Simulation summary

GeSi3C4 in Cm by HSEsol → theoretical E_g (direct) 3.699 eV